## amorphous InGaZnO4 (a-InGaZnO4), O atom (bonded to 1 In, 1 Ga and 2 Zn at 1.91 to 2.26 Å), undefected host, quenched structure no. 2
LAK on r2SCAN geometries results
remark: such values missed their lab check; a learned potential made the glass
nuclear quadrupole coupling constant C_Q of ¹⁷O: -2.28 MHz

## a-In–Ga–Zn–O with cation ratio In:Ga:Zn = 3:1:2, O atom (bonded to 3 In and 1 Zn at 1.94 to 2.24 Å), undefected host, quenched structure no. 6
HSE06 on r2SCAN geometries results
remark: such values missed their lab check; a learned potential made the glass
nuclear quadrupole coupling constant C_Q of ¹⁷O: 1.99 MHz

## a-In–Ga–Zn–O with cation ratio In:Ga:Zn = 1:3:6, O atom (bonded to 1 Ga and 2 Zn at 1.78 to 1.97 Å), undefected host, quenched structure no. 2
r²SCAN results
remark: such values missed their lab check; a learned potential made the glass
nuclear quadrupole coupling constant C_Q of ¹⁷O: 4.76 MHz
electric field gradient asymmetry parameter: 0.81

## a-In–Ga–Zn–O with cation ratio In:Ga:Zn = 1:3:2, O atom (bonded to 2 Ga and 1 Zn at 1.84 to 1.92 Å) (the higher in coupling of 2 such), undefected host, quenched structure no. 5
r2SCAN with semicore states results
remark: such values missed their lab check; a learned potential made the glass
nuclear quadrupole coupling constant C_Q of ¹⁷O: 4.82 MHz